compound & theory & shortest bond from adsorbate Mo to surface Mo [Å] & shortest bond from adsorbate C to surface Mo [Å] & shortest bond from adsorbate O to surface Mo [Å] & longest Mo-C bond length within the adsorbate [Å] & C-C bond length within the adsorbate [Å] & C-O bond length within the adsorbate [Å] \\
\hline
MoCp(CO)2 adsorbed on Mo(110) & rev-vdW-DF2 & 2.60 & 2.15 & 2.14 & 2.37 & 1.43 & 1.36 \\